DFT results

Zr2RuPt3Si4 in #115, at 20 GPa
functional: MS-PBEl
density of states within about 0.2 eV of the Fermi level: 0.327 states/eV per atom

Ta3CrAl2C2 in #156, +3% equibiaxial strain in (0001)
functional: DFT (LDA)
density of states within about 0.2 eV of the Fermi level: 0.436 states/eV per atom
energy relative to the unstrained cell: 24.64 meV/atom
mean in-plane stress, positive in tension: 9.117 GPa

HfTi3CN2 in #1, -2.4% uniaxial deformation along [100]
functional: vdW-DF
density of states within about 0.4 eV of the Fermi level: 0.357 states/eV per atom

V8CrTa in #12
functional: DFT-r2SCAN
density: 7.855 g/cm³
mean distance to the nearest neighbour: 2.512 Å
lattice constant a: 12.31 Å
lattice constant b: 4.260 Å
lattice constant c: 5.209 Å
β of the conventional cell: 97.52 °